Calculated properties

anatase (titanium dioxide), Cr_Ti center, charge 0, spin 1, about C2v symmetry, nucleus: O with 1 Cr at 1.77 Å and 2 Ti at 2.04 Å, 1.77 Å from the atom with the most spin | r2SCAN on HSE06 geometries | electric quadrupole interaction constant eQV_zz/h of O-17: 1.41 MHz | spin density integrated over the atom's Voronoi cell: -0.086 electrons
otherwise H-covered InN(0001), reaction SiH3* + H* → SiH4(g) (recombinative desorption) at two neighbouring top atoms (In-SiH3 and In-H), H on three top atoms in four, 1.30 nm² cell | rev-vdW-DF2//r2SCAN+rVV10 (remark: not checked against measurements; its electronic state is in doubt) | ΔE(ads. products), pre-desorption reaction energy: 0.52 eV | desorption energy of the gas-phase product: 0.31 eV
β-Ga2O3 (C2/m), Li on Ga's site, charge 0, spin 1, on the Ga site with 4 O at a mean 1.84 Å, about C1 symmetry | DD-PBE0 on HSE06 geometries | summed spin population Σρ(Ga): -0.04 electrons | summed spin population Σρ(Li): -0.01 electrons | summed spin population Σρ(O): 2.04 electrons
hexagonal gallium nitride, F_N–In_Ga complex, charge +1, spin 1/2, about Cs symmetry, nucleus: In with 3 N at 2.12 Å, part of the defect and with the most spin | PBEsol on HSE06 geometries (remark: this charge is never the stable one; the isotropic part lacks core polarization) | A_iso(¹¹⁵In): 2963 MHz | axial component of the ¹¹⁵In hyperfine tensor, (A∥ − a_iso)/2: 102 MHz
adsorbate-free AlN(101̄0), neutral Sb atom on N's site, 1.23 nm² cell | HSE06-D3(BJ)//r2SCAN+rVV10 (remark: r2SCAN+rVV10 missed its lab check; includes a rearrangement of the surface) | segregation energy from the sixth atomic layer to the top atomic layer, negative if favourable: -6.52 eV | energy change on moving the atom from the sixth layer to the second layer: -4.30 eV | ΔE_seg from layer 6 to layer 3, negative when the atom prefers layer 3: -0.78 eV | fourth-layer segregation energy, referenced to the sixth layer, negative if favourable: -0.27 eV
otherwise clean pseudomorphic Si₀.₅Ge₀.₅(001)-2×1 on Si (−2.0% in-plane strain), reaction SiH2CH3* → SiH2* + CH3* (decomposition of an adsorbed fragment; the group's CH3 moves to a surface Si atom that is two bonds from its site, and its Si atom bonds to a surface Ge atom that is two bonds from its site) at the two atoms of one dimer (Si-SiH2CH3 and Si-H), 2.36 nm² cell | RPBE//r2SCAN+rVV10 (remark: r2SCAN+rVV10 missed its lab check on barriers; a lower path may exist; a state with two lone dangling bonds may have a lower, spin-polarized form; may be too high, as neighbouring dimers tilt alike at a saddle; one random arrangement of the alloy; the reference surface relaxed to a lower form) | barrier height: 1.34 eV | ΔE‡_rev: 1.08 eV
α-alumina, N_O–Si_Al complex, charge +1, spin 1/2, about C1 symmetry, nucleus: Al with 5 O at 1.86 to 1.97 Å and 1 N at 1.93 Å, 1.93 Å from the atom with the most spin | PBEsol on HSE06 geometries (remark: the isotropic part lacks core polarization) | ²⁷Al isotropic hyperfine coupling constant: -18.2 MHz | axial part b of the aluminum-27 hyperfine interaction (A∥ = A_iso + 2b): 1.19 MHz
step SiHCl₃* → SiCl₃* + H* on Cp-precovered CoSi(100) (Co/Si termination, 1.9 Cp nm⁻²), 1.56 nm² cell | RPBE//rev-vdW-DF2 (remark: the reactant is unbound in this method, so this means little) | activation energy (E_a) relative to the adsorbed reactant state: 0.84 eV
V_O + Cl near the interface of a-HfO₂ on a-InGaZnO₄, 5.7 Å into the amorphous HfO2 from interface 1 | HISS (remark: one site in one model; a lower structure may be missing; includes a wider rearrangement of the stack; not checked against measurements) | binding energy of Cl relative to a free Cl atom (positive if bound), Fermi level at the CBM of amorphous InGaZnO₄: 2.57 eV
the gas-phase reaction In(CF3)Cl2 → InCl2 + CF3 | a collision-limit estimate on CCSD(T)//PBE0-D3(BJ) (remark: not checked against measurements) | upper-bound log10 k(p→∞) at 200 °C, with k in s⁻¹: -6.4 | upper-bound log10 k(p→∞) at 300 °C, with k in s⁻¹: -2.0 | upper-bound log10 k(p→∞) at 400 °C, with k in s⁻¹: 1.0
rock salt GaN with Be on 12.5% of the cation sites and Ti on 12.5% of the cation sites, stress-free, one quasi-random Ga36Be6Ti6N48 cell | r2SCAN+rVV10 | average QTAIM atomic charge of Ga: 1.75 e | average QTAIM atomic charge of Ti: 2.08 e | average QTAIM atomic charge of Be: 1.73 e | average QTAIM atomic charge of N: -1.79 e
m-HfO₂(1̄11) surface, modified from bare by replacing O with 2 Cl (0.8 nm⁻²), recoil ejection of Hf from the surface, kick along the outward normal to the Hf atom, which has 5 Hf-O and 2 Hf-Cl bonds to the surface and lies 1.77 Å below the highest atom, 1.31 nm² cell at 0 K, one trajectory after a recoil of 25.53 eV, the departing fragment being the kicked atoms with any ligands that hung on them, less any that have broken away | r2SCAN molecular dynamics | inward force on the departing fragment at 107.06 fs: 6.81 eV/Å | inward force on the departing fragment at 143.96 fs: 3.45 eV/Å | inward force on the departing fragment at 184.58 fs: -3.53 eV/Å
the reaction Al(CH3)2ClI* → Al(CH3)2I* + Cl* on Al-terminated D023-ZrAl3(110) | rev-vdW-DF2 (remark: this method missed its lab check) | activation energy (E_a) relative to the adsorbed reactant state: 0.56 eV
YAG (YAG), Co_Y center | r²SCAN (remark: this charge state isn't settled) | nearest-neighbour Co–O distance, charge state +3: 1.87 Å | off-centre displacement of the Co atom at charge +3: 0.72 Å | nearest-neighbour Co–O distance, charge state +2: 1.91 Å | off-centre displacement of the Co atom at charge +2: 0.68 Å | nearest-neighbour Co–O distance, charge state +1: 2.04 Å | off-centre displacement of the Co atom at charge +1: 0.42 Å
hafnon (hafnium silicate), Si_Hf–Si_Hf complex, charge +2, spin 1, about C1 symmetry, nucleus: Hf with 8 O at 2.08 to 2.33 Å, 4.01 Å from the atom with the most spin | DD-PBE0 on HSE06 geometries | spin density integrated over the atom's Voronoi cell: -0.010 electrons
the reaction CH3OH* → CH2OH* + H* on Rh(211) precovered with 1.7 hfac per nm², 1.78 nm² cell, hfac: hexafluoroacetylacetonate | RPBE//rev-vdW-DF2 (remark: not checked against measurements; the layer has a lower arrangement that the search missed; the search may have missed a lower arrangement of the layer) | ΔE_rxn (species adsorbed separately): 0.03 eV
ZB indium arsenide, vanadium atom occupying an In lattice site, neutral, 2 unpaired electrons | r²SCAN | off-centre shift of vanadium relative to the lattice site: 0.00 Å
porous organosilicate glass (SiCOH) with a CH3:Si ratio of 2:3 (Si₂₇C₁₈O₄₅H₅₄ model), reaction Si-O + H2S → Si-SH + H-O of one molecule with one Si-O bond, at one 1.63 Å bond picked for a low product, with the attacked Si bonded to 3 O and 1 C, and the leaving O to 2 Si at an angle of 151° to the bond | PBE0-D3(BJ) on r2SCAN+rVV10 geometries (remark: the glass is a bond-switching model) | calculated Γ-point band gap of the cell before the molecule is introduced: 7.77 eV | calculated E_g(Γ) of the cell in the reactant complex: 6.29 eV | calculated HOMO–LUMO gap of the transition-state cell at Γ: 5.93 eV | calculated supercell band gap at Γ in the product state: 6.90 eV
bulk ZnF2 (P42/mnm), etch reaction ZnF2(s) + DME(g) → ZnF2(DME)(g) (DME = 1,2-dimethoxyethane) | ωB97M-V//r2SCAN+rVV10 (remark: only r2SCAN+rVV10 has a lab check's verdict) | overall reaction energy per removed atom: 1.57 eV
alpha-quartz silica, Ge_Si–Hf_Si complex, charge -1, spin 1/2, about C1 symmetry, nucleus: O with 1 Si at 1.59 Å and 1 Ge at 1.81 Å, 1.81 Å from the atom with the most spin | HSE (remark: a lower, rearranged state exists) | ¹⁷O principal hyperfine coupling constant (smallest in magnitude): -44.9 MHz | ¹⁷O HFC principal value A_ii (second largest in magnitude): -45.1 MHz | largest-magnitude principal value of the ¹⁷O hyperfine tensor: -66.4 MHz | core correction A_1c to the ¹⁷O Fermi-contact hyperfine coupling: 4.69 MHz
reaction Ti(CH3CH(CH3)O)4* → Ti(CH3CH(CH3)O)3* + CH3CH(CH3)O* on Si-terminated C54-TiSi2(111) precovered with 7.7 CH3 per nm², 1.82 nm² cell | optB88-vdW//rev-vdW-DF2 (remark: the same calculation in rev-vdW-DF2 missed its lab check on clean surfaces' barriers; the surface itself rearranges; an adsorbed state may be short-lived; the layer rearranges into a higher form than its reference, and a lower one may exist; a lower path, on which other bonds change too, may exist) | activation energy (E_a) relative to the adsorbed reactant state: 2.80 eV
trigonal Al₃Cu₂ (P3̄m1, no. 164), free-standing (101̄0) nanofilm (thickness 1.14 nm), 10 atomic layers, both faces Al-terminated | PBEsol on rescaled r2SCAN geometries (remark: not checked against measurements) | energy per atom relative to the bulk crystal at 0 K (excess atoms referenced to Al metal): 0.227 eV atom⁻¹ | surface energy per nominal area at 0 K (excess atoms referenced to Al metal): 1.42 J/m²
Cu2O (Pn-3m), Na on Cu's site next to Na on Cu's site, charge 0, atom: O with 3 Cu at 1.83 to 1.86 Å and 2 Na at 2.20 to 2.41 Å, 1.8 Å from the defect | r2SCAN ΔSCF (remark: such values missed their lab check) | ΔBE(O 1s) vs. defect-free bulk: -0.63 eV | O 1s BE shift due to initial-state effects, relative to the perfect lattice: -0.69 eV | ΔE_B(O 1s) due to final-state effects (vs. the pristine host): 0.06 eV
an O vacancy with added H near the interface of amorphous La2O3 on amorphous SiO2, 1.8 Å into the amorphous La2O3 from interface 1 | TASK (remark: one site in one model; shallow levels aren't counted; the passivant doesn't stay bonded at the defect; includes a wider rearrangement of the stack) | thermodynamically stable charge state with E_F at the valence band maximum of amorphous La₂O₃: 3 e | defect charge state with the Fermi level at the conduction band edge of amorphous La₂O₃: -1 e
reconstructed OH-terminated amorphous InGaZnO₄ after addition of HF at 5.2 per nm², recoil ejection of F from the surface, kick along the outward normal to the F atom, which has 1 F-Zn bond to the surface and lies 0.69 Å below the highest atom, 1.16 nm² cell at 0 K, one trajectory after a recoil of 6.383 eV | r2SCAN molecular dynamics (remark: the fragment may still share charge with the slab where its flight was stopped; a learned potential made the glass) | fluorine height increase Δh at 56.75 fs: 3.56 Å | fluorine height increase Δh at 67.25 fs: 4.02 Å | fluorine height increase Δh at 79.25 fs: 4.52 Å
yttrium in place of an tungsten atom in amorphous W₃₆Si₁₄N₅₀, mean over sites | PBEsol on r2SCAN geometries (remark: not checked against measurements; a learned potential made the glass; sites were chosen for an easy hop of the host's atom) | E_m (hop into adjacent W vacancy): 1.16 eV
initially bare cubic TaN(100), then modified (N replaced by 3 Cl: 5.2 per nm²), recoil ejection of Cl from the surface, kick along the outward normal to the Cl atom, which has 4 Cl-Ta bonds to the surface and is outermost, 0.77 nm² cell at 0 K | r2SCAN+rVV10 on r2SCAN geometries (remark: not checked against measurements) | energy required to fully detach neutral Cl without re-optimisation of any atomic positions: 4.95 eV
MgZnO2 (Pmc21), Ta on Zn's site, an ordered alloy | DD-RSH-CAM (remark: spin-orbit coupling matters here, and is left out; less sure for a partly filled d or f shell; a lower state may be missing; the host's gap may be too wide) | transition level ε(3+/2+) measured from the VBM: 4.47 eV | transition level ε(3+/2+) measured down from the CBM: 1.26 eV | transition level ε(2+/+) measured from the VBM: 4.87 eV | transition level ε(2+/+) measured down from the CBM: 0.86 eV
clean gold (111) surface, ordered monolayer of the alcohol C12H26O (R-OH → RO* + ½ H2, R = dodecyl), 4.58 molecules per nm², 1 per cell | rev-vdW-DF2 (remark: this kind of calculation missed its lab check; such tilts were far too large; without the herringbone reconstruction) | θ_tilt of the chains (vs surface normal): 39 degrees
zinc-blende aluminum phosphide, Ta_Al center, charge +2, no free-carrier scattering, 1e20 defects/cm³ | PBEsol (partly with r2SCAN force constants) + T-matrix and Boltzmann transport (remark: the same calculation in r2SCAN missed its lab check on dopants that give free carriers; from a small supercell, whose images affect the defect strongly) | mean inverse phonon lifetime at 1 THz from the defect mass difference alone: 2.1 ns⁻¹ | mean inverse phonon lifetime at 1.5 THz from the defect mass difference alone: 29 ns⁻¹ | mean inverse phonon lifetime at 2 THz from the defect mass difference alone: 430 ns⁻¹ | mean inverse phonon lifetime at 3 THz from the defect mass difference alone: 70 ns⁻¹ | mean inverse phonon lifetime at 4 THz from the defect mass difference alone: 48 ns⁻¹ | mean inverse phonon lifetime at 6 THz from the defect mass difference alone: 46 ns⁻¹
substitutional zinc (Zn_Hf) near the interface in an amorphous HfO₂-on-In₃GaZn₂O₈ stack, both layers amorphous, 2.0 Å into the amorphous HfO2 from interface 1, at a site bonded to 8 O | HSE (remark: one site in one model; a metastable level; includes a wider rearrangement of the stack; involves a charge at which the stack's own anions bond to each other; not converged with the cell's size; this method missed its lab check) | trap energy E_T − E_V for the 0/-1 transition, with respect to the a-In₃GaZn₂O₈ valence band: 1.77 eV | CTL (0/-1) depth below the a-In₃GaZn₂O₈ CBM: 0.50 eV | trap energy E_T − E_V for the 0/-1 transition, with respect to the a-HfO₂ valence band: 2.20 eV | CTL (0/-1) depth below the a-HfO₂ CBM: 3.35 eV
HfZrO4 (Pc), Ga on Hf's site next to Y on Zr's site, polar orthorhombic phase, Hf and Zr in alternate (001) planes, charge -1, spin 1/2, about C1 symmetry, nucleus: O with 1 Ga at 2.00 Å, 1 Hf at 2.29 Å and 1 Y at 2.42 Å, with the most spin | PBEsol on HSE06 geometries (remark: this charge is never the stable one) | Fermi contact hyperfine coupling a_iso of ¹⁷O: -26.3 MHz | anisotropic ¹⁷O hyperfine coupling constant b (A∥ = a + 2b): -87.9 MHz | electric quadrupole interaction constant eQV_zz/h of O-17: -8.31 MHz | spin density integrated over the atom's Voronoi cell: 0.588 electrons